formula  symmetry  system  functional  calculated bandgap [eV]
HfZrPtS6  #8  at the lattice parameters of HfZrPtSe6  evGW0@r2SCAN  2.38
TiNbMoGa  #99  -  HSE06 hybrid DFT  0.00
Cs3PS4  I-43m  -  SOGGA11-X  5.28
Rb2AsF5  #107  -  DFT-LDA  5.03
ordered Cs0.5Na0.5MgAs  #99  -  HSE06 hybrid DFT  1.40
ordered In0.5Ga0.5Te  #156  ε_biax = +2.4% in the (0001) plane  HSE06+D3(BJ)  0.40
ordered BaZn2AlSi0.5Ge0.5  #38  -  r2SCAN+SOC  0.00
PdIn2  #140  ε_biax = +1.6% in the (100) plane  MS0  0.00